Simulation summary

rev-vdW-DF2 predicts that the AlI3 + CuCl → AlClI3 + Cu reaction with all species adsorbed on Al-terminated θ-CuAl2(001) (remark: further bonds break past the saddle) has a Cu–Cl distance in the transition state, breaking bond of 2.98 Å, a forming Al-Cl bond distance at the TS of 2.68 Å, an imaginary frequency of the transition state (magnitude, rigid slab) of 64 cm-1, a Bader charge on the adsorbate in the transition state (net) of -2.08 e and a ΔE_ZPE‡ for the forward reaction of -0.01 eV. r2SCAN molecular dynamics predicts that one impact of a neutral 5 eV F atom on fluorinated m-HfO2(-111) (18.3 F/nm²) (incident along the normal, on a line that passes 1.14 Å from F 1.0 Å above the top and 1.30 Å from Hf 0.5 Å below the top, slab at 0 K, depths below the host's highest atom, negative above it) (remark: the total energy wasn't well conserved; one trajectory, not a mean) has a projectile kinetic energy at 1.3 fs of 5.03 eV, a projectile kinetic energy at 10.1 fs of 5.06 eV, a projectile kinetic energy at 18.9 fs of 4.62 eV, a projectile kinetic energy at 25.9 fs of 3.28 eV, a projectile kinetic energy at 29.1 fs of 3.01 eV and a projectile kinetic energy at 40.8 fs of 2.49 eV. harmonic transition-state theory on r2SCAN+rVV10//rev-vdW-DF2 gives CCHCH2CC(a) → CCHCHCC(a) + H(a) on the Ru(0001) facet (remark: the same calculation in rev-vdW-DF2 missed its lab check on barriers) a 200 °C forward rate constant, log10(k/s⁻¹) of 5.8, a 300 °C forward rate constant, log10(k/s⁻¹) of 7.0, a 400 °C forward rate constant, log10(k/s⁻¹) of 7.9 and a log10 of the backward rate constant in site⁻¹ s⁻¹ at 300 °C and unit coverages of 3.5. hybrid DFT (HSE06) gives monoclinic Hf0.5Zr0.5O2, space group P21/c, with Te substituted on 12.5% of the cation sublattice (stress-free, one quasi-random Hf14Zr14Te4O64 cell) (remark: not checked against measurements) a calculated bandgap energy (counting any defect levels) of 4.10 eV. optB88-vdW//r2SCAN+rVV10 gives the reaction Ru(EtCp)2 → Ru(EtCp)* + EtCp* (Ru(EtCp)2 = bis(ethylcyclopentadienyl)ruthenium) at a full inhibitor layer of pyridine (bound by pyridine → C5H4N* + ½ H2; 4.7 per nm²) on bare Cu(111) (1.48 nm² cell) (remark: not checked against measurements; a surface atom is drawn up, over an unknown barrier; from a constrained structure, not a true saddle) an apparent barrier (transition state vs. separated reactants) of 3.25 eV, an E_a from the adsorbed state of 4.01 eV and a shift of the transition-state energy by the inhibitor, inhibited less uninhibited surface, each at its best site of 3.48 eV. rev-vdW-DF2 predicts that a single substitutional Ru impurity in the surface plane of Mo(110) has a Ru height above the topmost atoms of the clean surface of -0.10 Å, a deviation of the ruthenium atom from the regular lattice position of 0.10 Å, a minimum Ru–Mo interatomic distance of 2.59 Å, a q_Bader(Ru) of -0.72 e and a maximal displacement magnitude among host atoms of 0.03 Å. HSE06 ΔSCF on r2SCAN+rVV10 geometries predicts that a surface O atom (bonded to 2 Al, and to C of the adsorbate; 0.2 Å above the adsorbate-free surface's top heavy atom) beside intact adsorbed CF3COOH on bare α-Al2O3(0001) (coverage 0.73 per nm²) (remark: its lab check passed, but had no case like this; at best metastable, as a reacted form is lower; a bond of the surface opens) has an O 1s core-level binding energy (CLBE, from the surface's pre-adsorption vacuum level, aligned to one measured peak) of 536.88 eV and an O 1s relative binding energy (substrate line set to zero) of 1.64 eV. r2SCAN+rVV10 gives the reaction Si-C + NH3 → Si-NH2 + H-C of one molecule with one Si-C bond in organosilicate glass (SiCOH) with CH2 as a quarter of its bridges (modelled as Si32C16O48H32) (at one 1.86 Å bond picked for a low transition state, with the attacked Si bonded to 2 O and 2 C, and the leaving C to 2 H and 2 Si at angles of 105°, 106° and 126° to the bond) (remark: this method missed its lab check on reaction energies; the glass is a bond-switching model) a Δ_rE relative to the infinitely separated molecule and glass, negative if exoergic of -0.44 eV. scalar-relativistic CCSD(T) gives an isolated pair of neutral N and Zn atoms (lowest electronic state found, head-on collision, by centre-of-mass energy) (remark: not checked against measurements) a turning-point distance for a collision energy of 10 eV of 1.221 Å, a turning-point distance for a collision energy of 30 eV of 1.001 Å, a turning-point distance for a collision energy of 100 eV of 0.750 Å, a turning-point distance for a collision energy of 300 eV of 0.552 Å, a turning-point distance for a collision energy of 1000 eV of 0.3757 Å and a turning-point distance for a collision energy of 3000 eV of 0.232 Å. PBE0-D3(BJ)//ωB97X-D3(BJ) predicts that the gas-phase dissociative ionization e⁻ + InMe(OSiH3) → In(OSiH3)⁺ + CH3 + 2 e⁻ (remark: not checked against measurements) has a thermochemical threshold E_th(0 K) of 9.70 eV. rev-vdW-DF2 predicts that the clean MgO(100) surface with an adsorbed Ru_2 cluster (lowest form found, unreacted with the surface) (remark: the same calculation in r2SCAN+rVV10 missed its lab check) has an energy released per atom when isolated adatoms aggregate into the cluster (positive if exothermic) of 1.43 eV, an E_(N−1) + E_1 − E_N (adsorbed clusters and isolated adatom) of 2.87 eV, a formation energy per atom with respect to bulk metal of 4.29 eV and a cohesive energy per atom of the adsorbed cluster, including its bonding to the surface, vs. free atoms (positive = bound) of 2.87 eV. PBE0-D3(BJ) gives the gas-phase reaction Ti(NMe2)4(AsH3) → Ti(NMe2)4 + AsH3 (remark: not checked against measurements; a ligand is only loosely held) a bond-breaking enthalpy at 298 K of 13.7 kJ/mol and a ΔS of reaction at T = 298 K and p = 1 bar of 128 J/(mol K). optB88-vdW//rev-vdW-DF2 gives H atom adsorbed on Ir(111) at a P precoverage of 5.0 nm⁻² (1.61 nm² cell) (remark: the same calculation in rev-vdW-DF2 missed its lab check on clean surfaces; the clean surface's cell may differ in width) a shift in adsorption energy vs. the clean surface (positive if weaker) of 0.10 eV. ωB97M-V/SMD//B3LYP-D4 with no outer waters predicts that [Pd(OH)4(H2O)2] (solvent: water) (octahedral, singlet) has an IAO partial charge of Pd of 1.65 e, a ⟨q_IAO⟩ of the OH ligands of -0.50 e, an average IAO charge per water ligand of 0.17 e and an IAO partial charge of the most positively charged hydrogen atom of 0.445 e. PBE0-D3(BJ)/SMD//B3LYP-D4 with no outer waters predicts that the aqueous conversion of [Ce(SO4)2(OH)(H2O)5]²⁻ (dodecahedral, doublet, ligand bound by 2 sulfuryl O) to [Ce(SO4)2(OH)(H2O)4]²⁻ (dodecahedral, doublet, ligand bound by 3 sulfuryl O) (balanced by liquid water; ligand, in any protonation state: sulfate) (remark: not checked against measurements) has a standard Gibbs energy change (ΔG°, 25 °C) of -15.0 kJ/mol. DFT (PBEsol) gives the band of the Si-Si stretch of SiH2 bonded to two Si (mixed with the Si-Si stretch of SiH3 bonded to Si; motion of the slab's own bonds; one mode per cell) at the reacting site after the step Si2H6(g) → Si2H5* + H* (at an adatom and the nearest rest atom (bare Si and bare Si)) on clean Si(111)-2×2 with adatoms (1.5 nm² cell) (remark: not checked against measurements; the product may have lower forms) an infrared band strength per cell for out-of-plane polarisation of 1.2 km/mol. DD-PBE0 predicts that amorphous indium gallium zinc oxide (In:Ga:Zn = 5:1:3 in atomic ratio) with interstitial oxygen (at a site where it rests at charge 0 as a peroxide ion, with O bonded to In at 2.15 Å, In at 2.15 Å, Ga at 2.33 Å, and O bonded to Ga at 1.91 Å, In at 2.51 Å, Fermi level at the conduction band minimum, against ½O2) (remark: a learned potential made the glass; not checked against measurements, and a related check on crystals missed; a single hole may be bound too weakly; one site in one model) has a ΔE_f (charge -1) of 0.08 eV. ωB97M-V//ωB97X-D3(BJ) predicts that gaseous IrO(OH)2 (name: dihydroxooxoiridium) (remark: a ground state's spin is unsure) has a weight of Ir-centered 5d orbitals in the relaxed anion's excess-electron orbital of 44 %, a weight of Ir-centered 6s orbitals in the relaxed anion's excess-electron orbital of 26 %, a weight of O-centered 2p orbitals in the relaxed anion's excess-electron orbital of 25 % and an RMS radius of the excess-electron orbital in the relaxed anion of 1.6 Å. LAK on r2SCAN geometries gives a Zn atom (bonded to 5 O at 1.98 to 2.35 Å) in amorphous In-Ga-Zn oxide (In:Ga:Zn = 1:3:6) (defect-free, quenched sample 3) (remark: such values missed their lab check; a learned potential made the glass) a zinc-67 quadrupolar coupling C_Q of 30.0 MHz. optB88-vdW//rev-vdW-DF2 gives MoCl4(ads) → MoCl3(ads) + Cl(ads) on hexagonal MoSi2(10-11) (Si termination) (remark: the same calculation in rev-vdW-DF2 missed its lab check; the surface itself rearranges; the barrier may be too low, as DFT didn't follow the whole path) an intrinsic activation energy of the surface step, from the adsorbed reactant of 0.01 eV and a transition-state energy referenced to the vapor-phase reactant of -2.42 eV. r2SCAN on HSE06 geometries predicts that a defect pair of an oxygen vacancy and a titanium vacancy in anatase titanium(IV) oxide (charge -1, spin 1/2, about Cs symmetry, nucleus: O with 3 Ti at 1.94 to 1.98 Å, 2.65 Å from the atom with the most spin, mean of 2 alike) (remark: this charge is never the stable one) has an oxygen-17 quadrupole coupling constant (QCC) of -1.02 MHz and a site spin magnetisation (Voronoi-cell integration) of 0.050 electrons. DFT (r2SCAN) predicts that an O atom (of a hydroxyl; neighbours Zn at 1.99 Å (which has 4 O), In at 2.12 Å (4 O), In at 2.54 Å (5 O); H at 0.968 Å; 0.97 Å from the defect) at an O vacancy holding two H (charge +2; as one H on metal and a hydroxyl; the missing O was bonded to 1 In and 3 Zn; nearest metals Zn at 1.9 Å, In at 1.9 Å, Zn at 2.0 Å, Zn at 3.1 Å and Zn at 3.2 Å) in amorphous InGaZnO4 of low density (4.75 g/cm³) (remark: such values missed their lab check; a learned potential made the glass) has a NQCC C_Q for ¹⁷O of -6.48 MHz and a η_Q of 0.62. PBEsol+SOC + Landauer transport gives the CsCl-type IrAl(110) / about 10 Å of melt-quenched TiN / CsCl-type IrAl(110) junction (the lowest in energy of 3 small samples, listed from the bottom up, close-packed rows parallel) (remark: the same calculation in r2SCAN missed its lab check on sharp joins of pure metals; a learned potential made the glass) a RA of 14.8 fΩ m², an average electron reflection coefficient of 81.9 % and an area-normalized Landauer conductance of 0.05520 ×10¹⁵ S/m². B2GP-PLYP-D3(BJ)//ωB97X-D3(BJ) gives gaseous GaMe2(NC4H8) (name: dimethyl(pyrrolidino)gallium) (remark: not checked against measurements; the ion is at best metastable) an EA_adiab of -0.20 eV and a vertical detachment energy (VDE) of the anion of 0.62 eV.